[r2SCAN+rVV10] a free-standing (111) film of 3 cation layers cut from polar orthorhombic (Pca21) ZrO2, polar axis c, with 4 H2O taken up on each face and 1 × (H⁺ taken off on the positive face and H⁺ added on the negative face) per 46 Å² cell (remark: not checked against measurements): mean length of the bonds from OH to its 2 coordinating metal ions at the positive polar termination = 2.24 Å, avg. Bader partial charge of OH (bound to 2 cations, positive polar surface) = -0.71 e, mean length of the bonds from OH to its 3 coordinating metal ions at the positive polar termination = 2.27 Å, avg. Bader partial charge of OH (bound to 3 cations, positive polar surface) = -0.70 e, mean metal–H2O distance for H2O bonded to 1 metal atom at the positive polar face = 2.33 Å, avg. Bader partial charge of H2O (bound to 1 cation, positive polar surface) = 0.01 e
[r2SCAN+rVV10] a free-standing (100) film of 6 cation layers cut from polar orthorhombic (Pca21) Hf0.5Zr0.5O2, polar axis c, Hf and Zr in alternate planes, with 2 HF taken up on each face per 26 Å² cell (remark: not checked against measurements): average cation–OH bond length for 2-fold coordinated OH on the negative polar surface = 2.12 Å, average Bader charge of OH coordinated to 2 cations on the negatively polarized surface = -0.64 e
[r2SCAN+rVV10] a free-standing (111) film of 5 cation layers cut from rhombohedral (R3) HfO2, indexed on a 5.1 × 5.1 × 5.1 Å cell, with 1 × (OH⁻ added on the positive face and H⁺ added on the negative face) per 44 Å² cell, faces named by its polarization as cut (remark: not checked against measurements; the film left that phase as it relaxed, and what it became depends on the search): average cation–OH bond length for 2-fold coordinated OH on the negative polar surface = 2.18 Å, average Bader charge of OH coordinated to 2 cations on the negatively polarized surface = -0.70 e